Simulation summary

| Crystal | Symmetry | System | Theory | Remark | Result | measured |
|---|---|---|---|---|---|---|
| ScAlSi2 | P-3m1, No. 164 | - | HSE | - | ΔEf -0.36 eV per atom | - |
| PI5 | P4/nmm | at 8 GPa | rev-vdW-DF2 | doubtful | density of electronic states g(E) within roughly 0.4 eV on either side of the Fermi level 0.567 states/eV per atom | - |
| GdC2 | C2/c | - | r²SCAN | - | ΔEf -0.38 eV per atom | GdC2 (I4/mmm): formation enthalpy = -25 kcal/mol (298 K) |
| Zr2Ge | P4/nmm, No. 129 | - | TM | - | ΔEf -0.77 eV per atom | - |
| C13H12N2O2 | P-1, No. 2 | (001) biaxial strain, ε = +0.8% | HSE06+D3 | - | calculated energy gap 3.60 eV | - |
| Nb2Re2S7Te | Pm, No. 6 | under uniaxial strain of +0.5% in the [010] direction | HSE06+D3 | - | lattice constant a 5.521 Å; b 3.219 Å; unit-cell parameter c 12.88 Å; density ρ 6.601 g/cm³; mean nearest-neighbor separation 2.407 Å; shortest bond length from Re to its first coordination sphere 2.372 Å | - |
| Ru6In5Sn | Cmmm, No. 65 | - | MACE-MPA-0 (machine-learned potential) | - | atomic volume 16.9 Å³/atom | - |
| C8H5ClP4 | P-1 | - | HSE06+D3(BJ) | doubtful: it includes the strain energy of another functional's geometry | ΔEf 0.24 eV per atom | - |